DFT results

PET-OMAD-S (machine-learned potential) run on CuAl3 (Pm-3n) finished: incompressibility = 86 GPa
r²SCAN run on GeSi7 (Cm) (remark: without LO-TO splitting) finished: highest-frequency Γ mode without LO–TO splitting = 510 1/cm
mBEEF run on BaNiCu2 (No. 166) finished: atomic volume = 20.8 Å³/atom
HISS run on Hf2WAl3 (No. 166) finished: C33 = 310.0 GPa, C44 = 131.7 GPa, isotropic Poisson ratio (VRH) = 0.212, longitudinal acoustic velocity (polycrystalline average) = 5.628 km s⁻¹, polycrystalline transverse sound velocity = 3.401 km s⁻¹, θD from elastic constants = 432.3 K